Calculated properties

Task: estimate the DFT-HSE06 result for K on Zn's site in B4 ZnO (charge 0, spin 1/2, about Cs symmetry, nucleus: Zn with 4 O at 1.94 to 2.07 Å, 2.07 Å from the atom with the most spin).
Answer: quadrupole coupling eQVzz/h of ⁶⁷Zn 27.6 MHz, field-gradient asymmetry η 0.26, net spin on the atom (in its Voronoi cell) 0.004 electrons, net s spin on the atom (in its PAW sphere) -0.003 electrons, net p spin on the atom (in its PAW sphere) -0.006 electrons and net d spin on the atom (in its PAW sphere) 0.013 electrons

Task: estimate the r2SCAN on HSE06 geometries result for a W–vacancy defect pair (WIn–VIn) in GaInO4Zn (space group P2/m) (Ga and Zn ordered in rows, charge -1, spin 1/2, on the In site with 6 O at a mean 2.19 Å and the In site with 6 O at a mean 2.19 Å, about C1 symmetry, nucleus: Zn with 4 O at 1.96 to 2.03 Å, 3.58 Å from the atom with the most spin) (remark: sensitive to the k-mesh).
Answer: quadrupole coupling eQVzz/h of ⁶⁷Zn 8.05 MHz and net spin on the atom (in its Voronoi cell) 0.003 electrons